First-principles data

the gas-phase reaction TaCl4(StBu) → TaCl4 + StBu
functional: a collision-limit estimate on ωB97M-V//PBE0-D3(BJ)
remark: not checked against measurements
log10 of the upper limit to the high-pressure-limit rate constant (s⁻¹) at 200 °C: -7.5
log10 of the upper limit to the high-pressure-limit rate constant (s⁻¹) at 300 °C: -2.7
log10 of the upper limit to the high-pressure-limit rate constant (s⁻¹) at 400 °C: 0.6

the gas-phase reaction WO2Cl2 → WOCl2 + O
functional: a collision-limit estimate on ωB97M-V//PBE0-D3(BJ)
remark: not checked against measurements; unsure, as CCSD(T) disagrees; a ground state's spin is unsure
log10 of the upper limit to the high-pressure-limit rate constant (s⁻¹) at 200 °C: -54.0
log10 of the upper limit to the high-pressure-limit rate constant (s⁻¹) at 300 °C: -41.4
log10 of the upper limit to the high-pressure-limit rate constant (s⁻¹) at 400 °C: -32.6

gas-phase reaction [Zn(NEtMe)2]2 → 2 Zn(NEtMe)2
functional: a collision-limit estimate on r2SCAN-D4//PBE0-D3(BJ)
remark: not checked against measurements
log10 of the upper limit to the high-pressure-limit rate constant (s⁻¹) at 200 °C: 3.7
log10 of the upper limit to the high-pressure-limit rate constant (s⁻¹) at 300 °C: 6.7
log10 of the upper limit to the high-pressure-limit rate constant (s⁻¹) at 400 °C: 8.7

gas-phase reaction IrI4 → IrI3 + I
functional: a collision-limit estimate on PBE0-D3(BJ)
remark: not checked against measurements; a ground state's spin is unsure
log10 of the upper limit to the high-pressure-limit rate constant (s⁻¹) at 200 °C: -1.4
log10 of the upper limit to the high-pressure-limit rate constant (s⁻¹) at 300 °C: 1.8
log10 of the upper limit to the high-pressure-limit rate constant (s⁻¹) at 400 °C: 4.0

gas-phase reaction SeCl(NMe2) → SeCl + NMe2
functional: a collision-limit estimate on PBE0-D3(BJ)
remark: not checked against measurements
log10 of the upper limit to the high-pressure-limit rate constant (s⁻¹) at 200 °C: -6.1
log10 of the upper limit to the high-pressure-limit rate constant (s⁻¹) at 300 °C: -1.9
log10 of the upper limit to the high-pressure-limit rate constant (s⁻¹) at 400 °C: 1.1

gas-phase reaction [LiH]2 → 2 LiH
functional: a collision-limit estimate on r2SCAN-D4//PBE0-D3(BJ)
remark: not checked against measurements
log10 of the upper limit to the high-pressure-limit rate constant (s⁻¹) at 200 °C: -4.9
log10 of the upper limit to the high-pressure-limit rate constant (s⁻¹) at 300 °C: -1.2
log10 of the upper limit to the high-pressure-limit rate constant (s⁻¹) at 400 °C: 1.4

gas-phase reaction Zn(SiCl3)Cl → ZnCl + SiCl3
functional: a collision-limit estimate on PBE0-D3(BJ)
remark: not checked against measurements
log10 of the upper limit to the high-pressure-limit rate constant (s⁻¹) at 200 °C: -12.8
log10 of the upper limit to the high-pressure-limit rate constant (s⁻¹) at 300 °C: -7.3
log10 of the upper limit to the high-pressure-limit rate constant (s⁻¹) at 400 °C: -3.5

gas-phase reaction ZnCl(acac) → ZnCl + acac, acac: acetylacetonato
functional: a collision-limit estimate on PBE0-D3(BJ)
remark: not checked against measurements
log10 of the upper limit to the high-pressure-limit rate constant (s⁻¹) at 200 °C: -23.6
log10 of the upper limit to the high-pressure-limit rate constant (s⁻¹) at 300 °C: -16.0
log10 of the upper limit to the high-pressure-limit rate constant (s⁻¹) at 400 °C: -10.7

gas-phase reaction GaCl2(hmds) → GaCl2 + hmds, hmds: bis(trimethylsilyl)amido
functional: a collision-limit estimate on PBE0-D3(BJ)
remark: not checked against measurements
log10 of the upper limit to the high-pressure-limit rate constant (s⁻¹) at 200 °C: -20.2
log10 of the upper limit to the high-pressure-limit rate constant (s⁻¹) at 300 °C: -13.0
log10 of the upper limit to the high-pressure-limit rate constant (s⁻¹) at 400 °C: -8.0

the gas-phase reaction Ti(NMe2)3(OMe) → Ti(NMe2)2(OMe) + NMe2
functional: a collision-limit estimate on r2SCAN-D4//PBE0-D3(BJ)
remark: not checked against measurements
log10 of the upper limit to the high-pressure-limit rate constant (s⁻¹) at 200 °C: -14.9
log10 of the upper limit to the high-pressure-limit rate constant (s⁻¹) at 300 °C: -8.8
log10 of the upper limit to the high-pressure-limit rate constant (s⁻¹) at 400 °C: -4.6

gas-phase reaction Ge(hmds)2 → Ge(hmds) + hmds, hmds: bis(trimethylsilyl)amido
functional: a collision-limit estimate on PBE0-D3(BJ)
remark: not checked against measurements
log10 of the upper limit to the high-pressure-limit rate constant (s⁻¹) at 200 °C: -14.7
log10 of the upper limit to the high-pressure-limit rate constant (s⁻¹) at 300 °C: -8.2
log10 of the upper limit to the high-pressure-limit rate constant (s⁻¹) at 400 °C: -3.6

gas-phase reaction InH2Cl → InHCl + H
functional: a collision-limit estimate on r2SCAN-D4//PBE0-D3(BJ)
remark: not checked against measurements
log10 of the upper limit to the high-pressure-limit rate constant (s⁻¹) at 200 °C: -13.7
log10 of the upper limit to the high-pressure-limit rate constant (s⁻¹) at 300 °C: -8.4
log10 of the upper limit to the high-pressure-limit rate constant (s⁻¹) at 400 °C: -4.7